| formula | symmetry | system | theory | remark | result |
|---|---|---|---|---|---|
| In3Al2P4As | Cm | Pb substituting for In (site 2 of 3), 1 in 9 | r²SCAN | - | net spin magnetisation per cell 1 μ_B; maximum local spin moment 0.097 μ_B |
| InAlPAs | Pm | neutral P vacancy (site 1 of 3), 24-atom cell | HSE | doubtful | net spin magnetisation per cell 0.250 μ_B; maximum local spin moment 0.020 μ_B |
| Ga4Se3S | Pm | As substituting for Se (site 3 of 3), 1 in 12 | r2SCAN+D3(BJ) | doubtful | net spin magnetisation per cell 0.001 μ_B; maximum local spin moment 0.000 μ_B |
| BiSb$_{3}$Te$_{6}$ | - | point defect Te$_{\mathrm{Sb}}^{0}$ (site 1 of 3) in a sheet, calculated in a cell of 20 atoms | DFT-LDA | doubtful | net spin magnetisation per cell 0.324 μ_B; maximum local spin moment 0.062 μ_B |
| Cd$_{3}$S$_{2}$Se | P3m1 | point defect As$_{\mathrm{S}}$ (site 2 of 2), 1 out of 8 | r²SCAN | doubtful: the moment doesn't fit the electron count, so bands are partly filled on this k-mesh | net spin magnetisation per cell 0.782 μ_B; maximum local spin moment 0.231 μ_B |
| AlPS$_{4}$ | I$\bar{4}$ | point defect Ge$_{\mathrm{P}}$, Ge doping level: 12.5% | DFT-LDA | doubtful: the moment doesn't fit the electron count, so bands are partly filled on this k-mesh | net spin magnetisation per cell 0.523 μ_B; maximum local spin moment 0.091 μ_B |
| WMo$_{3}$O$_{12}$ | Pm | point defect N$_{\mathrm{O}}$ (site 10 of 12), N doping level: 8.33% | HSEsol | - | net spin magnetisation per cell 1 μ_B; maximum local spin moment 0.714 μ_B |
| CdZnIn$_{4}$O$_{8}$ | I$\bar{4}$m2 | point defect N$_{\mathrm{O}}$ (next to 3 In and 1 Zn), 1 out of 16 | GGA-PBE | - | net spin magnetisation per cell 0.999 μ_B; maximum local spin moment 0.427 μ_B |
| Cu$_{2}$ZnHfS$_{4}$ | I$\bar{4}$ | point defect Cu$_{\mathrm{Hf}}^{0}$, calculated in a cell of 32 atoms | DFT-LDA | doubtful | net spin magnetisation per cell 0.000 μ_B; maximum local spin moment 0.000 μ_B |
| Sn2SSe3 | P-3m1 | Nb substituting for Sn (next to 6 Se), 25% Nb | r²SCAN | doubtful: the moment doesn't fit the electron count, so bands are partly filled on this k-mesh | net spin magnetisation per cell 0.657 μ_B; maximum local spin moment 0.519 μ_B |
| tetragonal BaO2 | I4/mmm | Na substituting for Ba, 1 in 8 | r2SCAN+D3(BJ) | - | net spin magnetisation per cell 1 μ_B; maximum local spin moment 0.087 μ_B |
| SnSiO$_{4}$ | P$\bar{4}$2$_{1}$m | point defect V$_{\mathrm{Sn}}^{0}$, calculated in a cell of 24 atoms | GGA-PBE | - | net spin magnetisation per cell 3.918 μ_B; maximum local spin moment 0.452 μ_B |
| MgZn$_{5}$O$_{6}$ | P3m1 | point defect N$_{\mathrm{O}}$ (site 3 of 6), N doping level: 16.7% | GGA-PBEsol | - | net spin magnetisation per cell 0.949 μ_B |
| erniggliite (Tl$_{2}$As$_{2}$SnS$_{6}$) | - | point defect Pb$_{\mathrm{As}}$, 1 out of 6 | GGA-PBE | - | net spin magnetisation per cell 0.999 μ_B; maximum local spin moment 0.065 μ_B |
| Li$_{3}$Cl$_{2}$Br | C2/m | point defect Se$_{\mathrm{Br}}$, 1 out of 5 | optB88-vdW | - | net spin magnetisation per cell 1 μ_B; maximum local spin moment 0.655 μ_B |
| YF$_{3}$ | Pnma | point defect Ti$_{\mathrm{Y}}$, Ti doping level: 25% | r²SCAN | - | net spin magnetisation per cell 1 μ_B; maximum local spin moment 0.913 μ_B |
| Al$_{4}$P$_{3}$As | I$\bar{4}$2m | point defect Sn$_{\mathrm{As}}$, -0.5% biaxial strain in the (001) plane, 1/4 doping | DFT-LDA | doubtful | net spin magnetisation per cell 0.296 μ_B; maximum local spin moment 0.052 μ_B |
| MgMn$_{3}$F$_{8}$ | Immm | point defect O$_{\mathrm{i}}^{0}$, calculated in a cell of 24 atoms | GGA-PBEsol | - | net spin magnetisation per cell 10 μ_B |
| CdB2ZrO6 | R-3 | Zn substituting for B, 1 in 8 | GGA-PBE | - | net spin magnetisation per cell 1 μ_B; maximum local spin moment 0.117 μ_B |
| BN | P$\bar{6}$m2 | point defect H$_{\mathrm{i}}^{0}$, calculated in a cell of 36 atoms | DFT-LDA | doubtful | net spin magnetisation per cell 0.089 μ_B; maximum local spin moment 0.017 μ_B |
| YScInN$_{3}$ | I4mm | point defect V$_{\mathrm{Sc}}^{0}$, calculated in a cell of 30 atoms | r²SCAN | doubtful: the moment doesn't fit the electron count, so bands are partly filled on this k-mesh | net spin magnetisation per cell 2.556 μ_B; maximum local spin moment 0.320 μ_B |
| Sc3AlN4 | Pm-3m | neutral N vacancy (next to 6 Sc), 32-atom cell | GGA-PBEsol | doubtful | net spin magnetisation per cell 0.209 μ_B; maximum local spin moment 0.014 μ_B |
| K$_{2}$TaNbO$_{6}$ | Fm$\bar{3}$m | point defect V$_{\mathrm{K}}^{0}$, calculated in a cell of 40 atoms | GGA-PBEsol | doubtful | net spin magnetisation per cell 0.133 μ_B; maximum local spin moment 0.006 μ_B |
| BaSrTi2O6 | P4mm | neutral Ti vacancy (6-fold site), 30-atom cell | GGA-PBE | doubtful: the moment doesn't fit the electron count, so bands are partly filled on this k-mesh | net spin magnetisation per cell 3.875 μ_B; maximum local spin moment 0.440 μ_B |